TiVSi (space group P4/nmm) by hybrid DFT (HSE06) → DOS within ~0.2 eV of E_F 0.371 states/eV per atom
Ru7Sn3 (space group C2/m) by DFT (PBEsol) (remark: without LO-TO splitting) → highest-frequency Γ mode without LO–TO splitting 247 1/cm
MgHgS2 (space group P3m1) by hybrid DFT (HSE06) → average volume per atom 24 Å³ per atom
Ti3TaNb2GeSi2 (space group Cm) by DFT (r2SCAN) → mass density 7.375 g/cm^3, average nearest-neighbor distance 2.588 Å, a-axis lattice constant 13.67 Å, lattice parameter b 7.106 Å, unit-cell edge length c 6.842 Å, β angle of the conventional unit cell 120.0 °
molybdenum oxide dibromide (space group C2/m), under 2 GPa pressure by rev-vdW-DF2 → average volume per atom 20 Å³ per atom
Zr3Ni4Sb2As2 (space group I-42m) by DFT (r2SCAN) → ΔH_f -0.8 eV/atom
scandium dioxide (space group P42/mnm) by r2SCAN+rVV10 → calculated band gap 0.0 eV
BaFeS2O8 (space group P-3m1), uniaxial strain ∥ [0001]: -1.5% by hybrid DFT (HSE06) → average volume per atom 15 Å³ per atom
Fe4Co3Pt2 (space group Imm2) by DFT (r2SCAN) → DOS within ~0.2 eV of E_F 0.507 states/eV per atom, degree of spin polarisation around E_F -49.00 %, largest local spin magnetic moment μ_spin 3.144 μB
palladium monosulfide (space group P63/mmc), ε_biax = +1% in the (0001) plane by DFT (r2SCAN) → DOS within ~0.2 eV of E_F 0.514 states/eV per atom, strain-induced change in total energy 1.647 meV per atom, average in-plane stress (tensile positive) 1.606 GPa
CrCo7 (space group P-6m2) by DFT (PBEsol) (remark: doubtful; without LO-TO splitting) → highest-frequency Γ mode without LO–TO splitting 309 1/cm
C2H12F6N6Ti (space group C2/m), ε_biax = +1.2% in the (001) plane by r2SCAN+D3(BJ) → calculated band gap 3.3 eV